Simulation summary

We ran rVV10 on C16H22S8 [P-1, triclinic] and found that its shear modulus (Hill average) is 3.83 GPa, its Young's modulus (Hill average) is 10.33 GPa and its Poisson's ratio (Hill average) is 0.350.
When CsH [Fm-3m] (on the lattice of RbH) is calculated with PBEsol+D3(BJ), the shear modulus (Hill average) is 10.36 GPa, the Young's modulus (Hill average) is 26.59 GPa, the elastic constant C11 is 60.87 GPa, the elastic constant C12 is 0.15 GPa and the elastic constant C44 is 4.03 GPa.
We ran PET-OMat-S (machine-learned potential) on Ag2 Cu1 Fe1 O8 P2 [P-4, tetragonal] (same cell size and shape as Ag2FeCuAs2O8) (remark: doubtful: it relaxed to a cell whose proportions differ from the given one's by over 8%) and found that its shear modulus (Hill average) is 19.83 GPa, its Young's modulus (Hill average) is 50.96 GPa, its elastic constant C11 is 101.2 GPa, its elastic constant C12 is 36.01 GPa, its elastic constant C13 is 31.53 GPa and its elastic constant C33 is 30.98 GPa.
We ran PET-MAD-S 1.6 (machine-learned potential) on P2 Pd8 Sb1 [C2/m, monoclinic] and found that its shear modulus (Hill average) is 30.10 GPa, its Young's modulus (Hill average) is 84.60 GPa, its Poisson's ratio (Hill average) is 0.405, its longitudinal speed of sound in a polycrystal is 4.319 km/s, its transverse speed of sound in a polycrystal is 1.723 km/s and its elastic Debye temperature is 233.5 K.